Computed values

When MoGaTe2 [P-1] is calculated with r2SCAN+rVV10, the ΔHf is -0.3 eV/atom.